Calculated properties

| crystal | space group | functional | result |
|---|---|---|---|
| orthorhombic La2PSbY | No. 26 | DFT-r2SCAN | length of lattice vector a 4.282 Å; cell parameter along the b axis 8.216 Å; cell parameter along the c axis 8.188 Å; density ρ 5.988 g cm⁻³; ⟨dNN⟩ 3.060 Å |
| tetragonal O2Se2Sr2Zr | No. 139 | DFT-HSE06 | length of lattice vector a 4.230 Å; cell parameter along the c axis 16.05 Å; density ρ 5.280 g cm⁻³; ⟨dNN⟩ 2.521 Å |